Simulation summary

At the AM05 level, bct In (under uniaxial strain of +3% in the [001] direction, other dimensions fixed) shows a reflectance R at λ = 589 nm of 88.15 %, a 589 nm refractive index of 1.099, a 589 nm extinction coefficient of 5.719, a 193 nm refractive index of 0.129 and a 193 nm extinction coefficient of 1.720. Experiment gives unstrained In (I4/mmm) a refractive index of 1.5 (at 800 nm).

According to TASK, IrB<sub>2</sub> (Pmmn, orthorhombic) (at 20 GPa) has a reflectance R at λ = 589 nm of 55.44 %, a 589 nm refractive index of 2.880, a 589 nm extinction coefficient of 3.286, a 193 nm refractive index of 2.227 and a 193 nm extinction coefficient of 1.838.